Compound, Space group, System, expt., Theory, Remark, Result
orthorhombic Nb2Ti, #65, -, -, r²SCAN+SOC, -, calculated band-gap energy 0.00 eV
MnAlF5, Immm, +0.8% biaxial strain in the (100) plane, "unstrained MnAlF5 (phase not stated): ordered moment = 4.05 μB (for Mn, 1.2 K)", mTASK, -, largest on-site spin moment 4.758 μ_B
cubic LaPtSb, #216, -, -, LDA, -, C44 23.86 GPa; Hill-averaged Poisson ratio 0.353; polycrystalline P-wave velocity 3.836 km/s; isotropic aggregate V_S 1.829 km/s; Debye characteristic temperature from elastic data 208.8 K
VWRhNi, Pmmm, on the lattice of VWRhPt, -, HSE12, -, net magnetization 0.38 Bohr magnetons per atom
monoclinic CoCsSe2, #12, -, -, PBEsol+DMFT, -, largest screened d-shell local moment in the paramagnetic phase 0.000 μ_B; max. d-shell μ_inst 1.323 μ_B
tetragonal Mg2NiSc2, #139, ε_biax = +2% in the (001) plane, -, r²SCAN, -, lowest optical-branch frequency at the BZ center (negative for an imaginary mode) 112.5 cm^-1
rhombohedral Bi3InSe6, #160, -, -, LDA, -, ΔH_f -0.39 eV/atom
orthorhombic B8CaMgNb2, #71, -, -, BEEF-vdW, -, ΔH_f -0.51 eV/atom
CdI2-type vanadium diiodide, -, "ε_[1-100] = +3%, uniaxial", -, rVV10, -, net magnetization 1.00 Bohr magnetons per atom
ZnS, P3m1, +1.6% biaxial strain in the (0001) plane, "unstrained ZnS (sphalerite, F-43m): band gap = 3.6 eV (at Γ)", PBEsol, -, calculated band-gap energy 1.99 eV
rhombohedral B2CaO6Ti, #167, -, -, MACE-MPA-0 (machine-learned potential), -, C44 26.92 GPa; Hill-averaged Poisson ratio 0.313; polycrystalline P-wave velocity 7.627 km/s; isotropic aggregate V_S 3.976 km/s; Debye characteristic temperature from elastic data 598.0 K
PbSi5C6, C222, -, -, r²SCAN+rVV10, doubtful: it includes the strain energy of another functional's geometry, ΔH_f 0.03 eV/atom